First-principles data

cubic AlSb in F-43m, substitutional Si on the Al site at the Al-core 30° Shockley partial, Burgers vector 1/6⟨112⟩, line along ⟨110⟩, glide plane (111), core structure: glide set, with its core atoms paired along the line, one defect per 17.5 Å of line | r2SCAN meta-GGA | shortest interatomic distance from Si in the bulk crystal (charge state +1): 2.63 Å | q_Löwdin(Si), bulk, defect charge +1: 0.06 e
hexagonal CSi in P6$_{3}$mc, Si_C at the Si core of the vacancy-type Frank partial, 4H, 1/4[0001] Burgers vector, ⟨11-20⟩ line, (0001) fault, lowest core configuration found, one defect per 12.3 Å of dislocation line | r2SCAN meta-GGA | shortest interatomic distance from Si in the bulk crystal (charge state 0): 2.15 Å | q_Löwdin(Si), bulk, defect charge 0: -0.21 e | ΔV$_{rel}$ (bulk, q = 0): 15.7 Å3